First-principles data

[LDA] Pt2PdIn4 (R-3m, No. 166), (10-11) face, 10.8 Å thick (remark: doubtful: it includes the strain energy of another functional's geometry): surface energy = 1.01 J/m2
[PBEsol] NbW2C3 (P-6m2, No. 187), B at the C position (next to 6 W), site fraction 1/12: substitution energy = 0.84 eV
[HSE06] Pt2Cu5 (C2/c, No. 15), (001) face, 17.0 Å thick (remark: doubtful: it includes the strain energy of another functional's geometry): surface energy = 1.82 J/m2
[MS1] MnFeNi6 (P4/mmm, No. 123): DOS near EF (about ±0.4 eV) = 0.514 states/eV per atom, spin polarization near the Fermi level = -30.16 %, largest on-site spin moment = 3.547 μB
[r²SCAN] CuCdGaS3 (Cm, No. 8): lattice parameter along the a axis = 12.86 angstrom, cell length b = 3.848 angstrom, c-axis length = 5.547 angstrom
[HSE06] Hf4Bi2AsP (P-3m1, No. 164), neutral Hf self-interstitial, cell size N_atoms = 32: DOS near EF (about ±0.4 eV) = 0.287 states/eV per atom
[vdW-DF3-opt2] Y2Rh2Zn (C2/c), (100) surface, 9.5 Å film: DOS near EF (about ±0.2 eV) = 0.641 states/eV per atom
[WC] Sr2ZnAsBi (Cmc21, No. 36) (remark: doubtful: the gap is so narrow that the bands may be inverted): electron effective mass m* = 0.46 m_e
[PET-OMAD-S (machine-learned potential)] Nb2Rh2InSb (I-42d, No. 122): lowest ω_opt(Γ) (< 0 if imaginary) = 95.24 1/cm
[PET-OMat-S (machine-learned potential)] ZrPd5In4 (P4/mmm, No. 123), (110) face, 4.7 Å thick: surface energy = 0.81 J/m2
[HSE06] SrIn2P2 (R-3m, No. 166), (11-20) face, 6.1 Å thick: calculated band gap = 0.31 eV
[r2SCAN+D3(BJ)] rock-salt ScSe (Fm-3m), (110) surface, 3.8 Å film: work function φ = 3.13 eV
[r2SCAN+SOC] LaPd2Ga (R-3m, No. 166), Zn at the Ga position, site fraction 1/8: DOS near EF (about ±0.4 eV) = 0.519 states/eV per atom
[optB88-vdW] Sn2GeSi (Ama2, No. 40), (010) face, film thickness: 12.1 Å, termination: H (remark: doubtful: it includes the strain energy of another functional's geometry): surface energy referenced to the bulk and molecular H2 = 0.594 J/m2
[r²SCAN] platinum monoboride (R-3m, No. 166), Cl at the B position, site fraction 1/14: DOS near EF (about ±0.4 eV) = 0.248 states/eV per atom
[WC] SrCu2Se2 (P-3m1, No. 164), (11-20) face, 6.2 Å thick: ionization potential (IP) = 3.71 eV